Ti4CdAu (Pmmn), 2 + 2 superlattice
functional: DFT (PBEsol)
remark: doubtful: it relaxed to a cell whose proportions differ from the given one's by over 8%
θD from elastic constants: 294.9 K

Ac2H2ClFI2 (#160), 1/1 SL
functional: r2SCAN+D3(BJ)
atomic volume: 25.7 Å³ per atom

Co2Ta (#227)
functional: AM05
remark: doubtful: the smearing may have much effect on the result
magnetic moment per atom: 0.00 Bohr magnetons per atom

SrLaLiSTe2 (Cmcm)
functional: DFT (r2SCAN)
atomic volume: 29.6 Å³ per atom

InB2 (#191)
functional: OFR2
ΔEf: 0.47 eV/atom

Co8RhIr (#10), 1/1 SL
functional: PET-OMat-S (machine-learned potential)
shear modulus (VRH average): 91.98 GPa
Young's modulus (Voigt–Reuss–Hill average): 232.4 GPa
ν (Hill average): 0.264
polycrystalline longitudinal sound velocity: 5.129 km/s
polycrystalline transverse sound velocity: 2.907 km/s
θD from elastic constants: 424.0 K

Ir2FeCr (#25)
functional: DFT (PBEsol)
ΔEf: -0.19 eV/atom

Cd2Zn2Ca2Ba (#166)
functional: PET-MAD-S 1.6 (machine-learned potential)
ΔEf: -0.25 eV/atom